[HSE06 hybrid DFT] Sr₂CaSnH₂ [Cmcm]: calculated E_gap = 0.71 eV
[r2SCAN meta-GGA] Sc₈Ni₂In [C2/m]: mean net atomic charge of Sc from Bader analysis = 0.92 e, mean net atomic charge of Ni from Bader analysis = -2.67 e, mean net atomic charge of In from Bader analysis = -1.98 e
[r2SCAN meta-GGA] Ac₂MgGa₇ [P4̄m2]: mean net atomic charge of Ac from Bader analysis = 1.60 e, mean net atomic charge of Mg from Bader analysis = 1.45 e, mean net atomic charge of Ga from Bader analysis = -0.66 e
[r2SCAN meta-GGA] Sr₂BiCuO₆ [C2/m]: NN Cu–O separation = 1.83 Å, NN Bi–O separation = 2.05 Å, NN Sr–O separation = 2.45 Å
[r²SCAN+U] ZnNiP₂O₇ [P1̄]: energy separation to the next valence band of the same spin = 0.00 eV
[r2SCAN meta-GGA] MgRh₃B [Imm2]: NN Rh–B separation = 2.11 Å, NN Mg–Rh separation = 2.73 Å
[r2SCAN meta-GGA] Cu₂PtSi [Immm]: compression modulus = 193 GPa
[r2SCAN meta-GGA] Sr₂TaIr₄Ge₃ [P4̄m2]: interband ε2 averaged over 800–2500 nm = 24